r²SCAN ΔSCF on r²SCAN+rVV10 geometries predicts that a Sb atom (in C2H5OSb; bonded to O, and to 2 O of the surface) of the adsorbed product of the step O-H* + O-Sb(OEt)2* → (O)2Sb(OEt)* + EtOH (earlier: Sb(OEt)3 binds at O-H and loses OEt as EtOH) on amorphous SiO2 with 4.1 OH per nm² (coverage 0.69 per nm²) (remark: not checked against measurements; one small patch, and a learned potential made the glass; the surface is metastable, as it has a lower form; the product may have lower forms) has an initial-state part of the Sb 3d5/2 shift (relative to Sb bonded to 3 O in gaseous Sb(OEt)3) of 0.99 eV.